Computed values

Crystal & Method & Remark & Result \\
\hline
largely disordered IrLu on amorphous HfO2 with 2 O/nm² between them & r2SCAN & a learned potential made the glass & vacuum work function of the electrode cleaved from the insulator 3.482 eV; unrelaxed work of separation 4.386 J/m^2 \\
crystalline HfAlN2 in contact with a-ZrO2, with 2 interfacial O atoms per nm² & r2SCAN & a learned potential made the glass & vacuum work function of the electrode cleaved from the insulator 4.440 eV; unrelaxed work of separation 4.661 J/m^2 \\
largely disordered AlHf on amorphous Al2O3 with 2 O/nm² between them & r2SCAN & a learned potential made the glass & vacuum work function of the electrode cleaved from the insulator 3.780 eV; unrelaxed work of separation 2.743 J/m^2 \\
crystalline NbScN2 in contact with a-ZrO2, with 7 interfacial O atoms per nm² & r2SCAN & a learned potential made the glass & vacuum work function of the electrode cleaved from the insulator 4.700 eV \\
largely disordered LaZr in contact with a-Al2O3, with 4.5 interfacial O atoms per nm² & r2SCAN & a learned potential made the glass & vacuum work function of the electrode cleaved from the insulator 2.724 eV \\
crystalline Zr3NbN4 in contact with a-ZrO2, with 4.5 interfacial O atoms per nm² & r2SCAN & a learned potential made the glass & vacuum work function of the electrode cleaved from the insulator 5.670 eV \\
largely disordered SrZr in contact with a-Al2O3, with 2 interfacial O atoms per nm² & r2SCAN & a learned potential made the glass & vacuum work function of the electrode cleaved from the insulator 2.755 eV; unrelaxed work of separation 3.523 J/m^2 \\
Zr3Mo in contact with a-ZrO2 & r2SCAN & a learned potential made the glass & vacuum work function of the electrode cleaved from the insulator 3.502 eV; unrelaxed work of separation 3.956 J/m^2 \\
largely disordered Ti3Ba in contact with a-HfO2, with 4.5 interfacial O atoms per nm² & r2SCAN & a learned potential made the glass & vacuum work function of the electrode cleaved from the insulator 2.567 eV \\
crystalline TiZr in contact with a-HfO2 & r2SCAN & a learned potential made the glass & vacuum work function of the electrode cleaved from the insulator 3.593 eV; unrelaxed work of separation 4.810 J/m^2 \\
crystalline Hf3AlC4 in contact with a-HfO2, with 2 interfacial O atoms per nm² & r2SCAN & a learned potential made the glass & vacuum work function of the electrode cleaved from the insulator 4.732 eV; unrelaxed work of separation 4.295 J/m^2 \\
crystalline TiV in contact with a-ZrO2 & r2SCAN & a learned potential made the glass & vacuum work function of the electrode cleaved from the insulator 4.103 eV; unrelaxed work of separation 4.641 J/m^2 \\
Zn3Sb on amorphous Al2O3 & r2SCAN & a learned potential made the glass & vacuum work function of the electrode cleaved from the insulator 4.244 eV; unrelaxed work of separation 0.770 J/m^2 \\
largely disordered Sr3Ni in contact with a-Al2O3 & r2SCAN & a learned potential made the glass & vacuum work function of the electrode cleaved from the insulator 2.611 eV; unrelaxed work of separation 3.018 J/m^2 \\
RuSc in contact with a-ZrO2 & r2SCAN & a learned potential made the glass & vacuum work function of the electrode cleaved from the insulator 3.319 eV; unrelaxed work of separation 4.328 J/m^2 \\
Sr3Ba in contact with a-HfSiO4 & r2SCAN & a learned potential made the glass & vacuum work function of the electrode cleaved from the insulator 2.482 eV \\
Hf3Mn in contact with a-Al2O3 & r2SCAN & a learned potential made the glass & vacuum work function of the electrode cleaved from the insulator 3.445 eV; unrelaxed work of separation 3.668 J/m^2 \\
Hf3Ca in contact with a-Al2O3 & r2SCAN & a learned potential made the glass & vacuum work function of the electrode cleaved from the insulator 2.699 eV; unrelaxed work of separation 2.800 J/m^2 \\
Tl3Pd in contact with a-Al2O3 & r2SCAN & a learned potential made the glass & vacuum work function of the electrode cleaved from the insulator 3.545 eV; unrelaxed work of separation 0.322 J/m^2 \\
crystalline Ti3Nb in contact with a-ZrO2, with 7 interfacial O atoms per nm² & r2SCAN & a learned potential made the glass & vacuum work function of the electrode cleaved from the insulator 4.428 eV; unrelaxed work of separation 3.995 J/m^2 \\
crystalline TiWN2 on amorphous HfO2 with 7 O/nm² between them & r2SCAN & a learned potential made the glass & vacuum work function of the electrode cleaved from the insulator 6.257 eV \\
HfNi in contact with a-Al2O3 & r2SCAN & a learned potential made the glass & vacuum work function of the electrode cleaved from the insulator 3.627 eV; unrelaxed work of separation 2.932 J/m^2 \\
largely disordered AuLu in contact with a-Al2O3, with 2 interfacial O atoms per nm² & r2SCAN & a learned potential made the glass & vacuum work function of the electrode cleaved from the insulator 3.425 eV; unrelaxed work of separation 3.586 J/m^2 \\
largely disordered Al3Ru in contact with a-HfO2, with 2 interfacial O atoms per nm² & r2SCAN & a learned potential made the glass & vacuum work function of the electrode cleaved from the insulator 4.492 eV; unrelaxed work of separation 3.238 J/m^2 \\